Simulation summary

hcp palladium (space group P63/mmc) (+2% (10-10) biaxial strain, out-of-plane dimension fixed) was studied in PBEsol, where its mean nearest-neighbour (NN) spacing equals 2.733 Å, its distance from palladium to the closest atom in its first coordination shell equals 2.733 Å and its distance from palladium to the furthest atom in its first coordination sphere equals 2.830 Å.
Pb2SSe (space group P4/nmm) (+0.75% shear, axes [100] and [001]) was studied in rVV10, where its mean nearest-neighbour (NN) spacing equals 3.020 Å, its distance from sulfur to the closest atom in its first coordination shell equals 2.989 Å and its distance from sulfur to the furthest atom in its first coordination sphere equals 3.072 Å.
Within PBEsol, Cd4Hg2SeTe5 (space group P3m1) (+2.4% biaxial strain in the (0001) plane, other dimensions held) is found to have a mean nearest-neighbour (NN) spacing of 2.815 Å, a distance from selenium to the closest atom in its first coordination shell of 2.698 Å and a distance from selenium to the furthest atom in its first coordination sphere of 2.778 Å.
Within PBE, CdZnS2 (space group P3m1) (+2.4% (0001) biaxial strain, out-of-plane dimension fixed) is found to have a mean nearest-neighbour (NN) spacing of 2.442 Å, a distance from zinc to the closest atom in its first coordination shell of 2.374 Å and a distance from zinc to the furthest atom in its first coordination sphere of 2.470 Å.
Within PBEsol, TiSi2O6 (space group C222) (constrained to the GeSi2O6 lattice) is found to have a mean nearest-neighbour (NN) spacing of 1.619 Å and a mean Ti-site bond distance (CN = 4) of 1.773 Å.
Within PBEsol, In3GaN3As (space group P3m1) (+3% shear, axes [0001] and [11-20]) is found to have a mean nearest-neighbour (NN) spacing of 2.187 Å, a distance from indium to the closest atom in its first coordination shell of 2.135 Å and a distance from indium to the furthest atom in its first coordination sphere of 2.204 Å.
Within PBEsol, TaVO4 (space group Cmmm) (constrained to the TaNbO4 lattice) is found to have a mean nearest-neighbour (NN) spacing of 2.002 Å and a mean V-site bond distance (CN = 6) of 2.038 Å.
KNaLi2Se2 (space group P4mm) (+2% (001) biaxial strain, out-of-plane dimension fixed) was studied in PBE, where its mean nearest-neighbour (NN) spacing equals 2.836 Å, its distance from sodium to the closest atom in its first coordination shell equals 3.207 Å and its distance from sodium to the furthest atom in its first coordination sphere equals 3.955 Å.